{"compound": "Ge0.29As0.41Te0.3 glass", "method": "DFT (r2SCAN)", "remark": "a learned potential made the glass", "static dielectric constant": 23.1}
{"compound": "Ge–S glass (50 at.% Ge and 50 at.% S)", "method": "DFT (r2SCAN)", "remark": "a learned potential made the glass", "static dielectric constant": 19.7}
{"compound": "amorphous N49Si26B13H12 at 2.639 g/cm³", "method": "r2SCAN with HSE06's shift", "remark": "a learned potential made the glass; this method failed a lab check: refractive index", "index of refraction at 633 nm": 1.990}
{"compound": "silicon boron oxynitride glass (B/(Si+B) = 0.41, N/(N+O) = 0.06)", "method": "r2SCAN+rVV10", "remark": "a learned potential made the glass", "density [g/cm3]": 2.123, "Young's modulus [GPa]": 53.7, "average cation coordination number": 3.58, "bond length averaged over all bonds [angstrom]": 1.541, "E_form [eV per atom]": -2.68}
{"compound": "amorphous Sb40Se38S22", "method": "r2SCAN with HSE06's shift", "remark": "a learned potential made the glass; this method failed a lab check: Tauc gap, between like materials", "calculated Tauc-plot optical bandgap [eV]": 1.55}
{"compound": "silicon magnesium oxynitride glass (Mg/(Si+Mg) = 0.39, N/(N+O) = 0.15)", "method": "r2SCAN with HSE06's shift", "remark": "a learned potential made the glass", "calculated Tauc-plot optical bandgap [eV]": 5.57, "index of refraction at 633 nm": 1.641}
{"compound": "hafnium lutetium oxynitride glass (Lu/(Hf+Lu) = 0.15, N/(N+O) = 0.5)", "method": "r2SCAN with HSE06's shift", "remark": "a learned potential made the glass", "calculated Tauc-plot optical bandgap [eV]": 3.08, "index of refraction at 633 nm": 2.476}
{"compound": "Ge0.2As0.48Te0.17S0.15 glass", "method": "r2SCAN with HSE06's shift", "remark": "a learned potential made the glass; this method failed a lab check: Tauc gap, between like materials", "calculated Tauc-plot optical bandgap [eV]": 0.719}
{"compound": "Ge0.18Si0.1As0.27S0.45 glass", "method": "hybrid DFT (HSE06)", "remark": "a learned potential made the glass", "calculated band gap (tail states excluded) [eV]": 2.30}
{"compound": "Si0.94Al0.06O1.97 glass", "method": "r2SCAN+rVV10", "remark": "a learned potential made the glass", "density [g/cm3]": 2.229, "Young's modulus [GPa]": 72.4, "average cation coordination number": 4.00, "bond length averaged over all bonds [angstrom]": 1.627, "E_form [eV per atom]": -2.96}
{"compound": "Ga0.19Te0.81 glass", "method": "DFT (r2SCAN)", "remark": "a learned potential made the glass", "static dielectric constant": 28.7}
{"compound": "silicon yttrium oxynitride glass (Y/(Si+Y) = 0.37, N/(N+O) = 0.27)", "method": "r2SCAN+rVV10", "remark": "a learned potential made the glass", "density [g/cm3]": 3.746, "Young's modulus [GPa]": 117, "average cation coordination number": 4.92, "bond length averaged over all bonds [angstrom]": 2.002, "E_form [eV per atom]": -2.77}
{"compound": "Si0.57K0.3B0.13O1.485 glass", "method": "r2SCAN with HSE06's shift", "remark": "a learned potential made the glass", "calculated Tauc-plot optical bandgap [eV]": 6.44, "index of refraction at 633 nm": 1.475}
{"compound": "Ge0.05Si0.2Sb0.45Te0.3 glass", "method": "r2SCAN+rVV10", "remark": "a learned potential made the glass", "density [g/cm3]": 5.333, "Young's modulus [GPa]": 28.4, "average CN": 3.02, "bond length averaged over all bonds [angstrom]": 2.714, "E_form [eV per atom]": 0.0959}
{"compound": "ZrO2-PbO glass (molar ratio 72:28)", "method": "DFT (r2SCAN)", "remark": "a learned potential made the glass", "static dielectric constant": 22.7}
{"compound": "Si0.5La0.35Ti0.15O1.825 glass", "method": "r2SCAN with HSE06's shift", "remark": "a learned potential made the glass", "calculated Tauc-plot optical bandgap [eV]": 4.80, "index of refraction at 633 nm": 1.821}
{"compound": "hafnium silicon oxynitride glass (Si/(Hf+Si) = 0.5, N/(N+O) = 0.5)", "method": "r2SCAN+rVV10", "remark": "a learned potential made the glass", "density [g/cm3]": 6.676, "Young's modulus [GPa]": 154, "average cation coordination number": 4.96, "bond length averaged over all bonds [angstrom]": 1.963, "E_form [eV per atom]": -2.31}
{"compound": "Zn0.6Ge0.2W0.2O1.6 glass", "method": "r2SCAN with HSE06's shift", "remark": "a learned potential made the glass", "calculated Tauc-plot optical bandgap [eV]": 3.93, "index of refraction at 633 nm": 1.931}
{"compound": "Si0.54Al0.24La0.22O1.77 glass", "method": "DFT (r2SCAN)", "remark": "a learned potential made the glass", "E_form [eV per atom]": -3.157}
{"compound": "Si0.5B0.36Al0.07P0.07O1.82 glass", "method": "r2SCAN with HSE06's shift", "remark": "a learned potential made the glass", "calculated Tauc-plot optical bandgap [eV]": 7.70, "index of refraction at 633 nm": 1.483}
{"compound": "silicon lanthanum boron oxynitride glass (La/(Si+La+B) = 0.3, B/(Si+La+B) = 0.05, N/(N+O) = 0.15)", "method": "DFT (r2SCAN)", "remark": "a learned potential made the glass", "static dielectric constant": 10.9}
{"compound": "Si0.64B0.2Al0.16O1.82 glass", "method": "r2SCAN with HSE06's shift", "remark": "a learned potential made the glass", "calculated Tauc-plot optical bandgap [eV]": 7.19, "index of refraction at 633 nm": 1.490}
{"compound": "amorphous As40Sb20Se40", "method": "a learned potential", "density [g/cm3]": 4.791, "number density n [atoms/nm³]": 33.58, "mean coordination number (MCN)": 2.678}
{"compound": "As0.16Te0.84 glass", "method": "r2SCAN+rVV10", "remark": "a learned potential made the glass", "density [g/cm3]": 5.627, "Young's modulus [GPa]": 18.0, "average CN": 2.35, "bond length averaged over all bonds [angstrom]": 2.777, "E_form [eV per atom]": 0.126}
{"compound": "Ag0.07Sb0.2Te0.23Se0.5 glass", "method": "r2SCAN+rVV10", "remark": "a learned potential made the glass", "density [g/cm3]": 5.518, "Young's modulus [GPa]": 20.4, "bond length averaged over all bonds [angstrom]": 2.677, "E_form [eV per atom]": -0.0440}
{"compound": "Si0.63B0.37O1.815 glass", "method": "DFT (r2SCAN)", "remark": "a learned potential made the glass", "static dielectric constant": 3.61}
{"compound": "Si0.62B0.23Al0.15O1.81 glass", "method": "DFT (r2SCAN)", "remark": "a learned potential made the glass", "static dielectric constant": 4.04}
{"compound": "silicon strontium oxynitride glass (Sr/(Si+Sr) = 0.1, N/(N+O) = 0.06)", "method": "r2SCAN with HSE06's shift", "remark": "a learned potential made the glass", "calculated Tauc-plot optical bandgap [eV]": 6.42, "index of refraction at 633 nm": 1.540}
{"compound": "amorphous P5Te50Se45", "method": "r2SCAN with HSE06's shift", "remark": "a learned potential made the glass; this method failed a lab check: Tauc gap, between like materials", "calculated Tauc-plot optical bandgap [eV]": 0.556}
{"compound": "silicon aluminum oxynitride glass (Al/(Si+Al) = 0.37, N/(N+O) = 0.35)", "method": "DFT (r2SCAN)", "remark": "a learned potential made the glass", "static dielectric constant": 6.70}
{"compound": "Ge0.2Te0.34S0.46 glass", "method": "r2SCAN with HSE06's shift", "remark": "a learned potential made the glass; this method failed a lab check: Tauc gap, between like materials", "calculated Tauc-plot optical bandgap [eV]": 1.01}
{"compound": "amorphous Si52K30B10P8 oxide", "method": "DFT (r2SCAN)", "remark": "a learned potential made the glass", "static dielectric constant": 5.47}